## WMo<sub>2</sub>O<sub>8</sub> (P-3m1)
r²SCAN+rVV10 results
mean atomic volume: 15 Å^3/atom

## SnZnSe<sub>2</sub> (R3m)
rVV10 results
mean atomic volume: 28 Å^3/atom

## BaSrLaRuO6 (R3), +3% uniaxial strain along [11-20], other dimensions held
DFT-PBEsol results
remark: not the ground state; without LO-TO splitting
top zone-centre optical mode: 692 cm-1

## SrCaNCl (R3m)
HISS results
calculated band gap E<sub>g</sub>: 3.6 eV

## Zr<sub>3</sub>Se<sub>2</sub>Te<sub>4</sub> (P-3m1)
r²SCAN+D3(BJ) results
mean atomic volume: 29 Å^3/atom

## In<sub>2</sub>PdNi (P4/mmm), +4.5% shear deformation between [001] and [100]
DFT (LDA) results
density of states N(E) averaged over approximately E<sub>F</sub> ± 0.2 eV: 0.387 states/eV per atom
mean carrier speed at the Fermi energy: 8.047 10⁵ m/s
total energy per atom referenced to zero strain: 6.867 meV per atom
tangential stress: 3.158 GPa

## Hg4S3Se (R3m)
DFT-r2SCAN results
remark: without LO-TO splitting
top zone-centre optical mode: 275 cm-1

## SrBeAsH (P3m1)
DFT-PBEsol results
average electronic part of the relative permittivity: 9.030
isotropically averaged refractive index n(λ → ∞): 3.005

## TlCdInI<sub>3</sub>Br<sub>3</sub> (P1)
DFT-PBEsol results
electron effective mass: 0.69 mₑ

## Zr<sub>2</sub>Pt<sub>2</sub>SnSi (R3m)
DFT-PBEsol results
E<sub>f</sub>: -1.0 eV atom⁻¹

## Ti<sub>3</sub>S<sub>2</sub>Te<sub>4</sub> (P3m1), 6 GPa
rVV10 results
mean atomic volume: 22 Å^3/atom

## AgHgAlTe3 (Cm)
PBEsol+U results
mean atomic volume: 31 Å^3/atom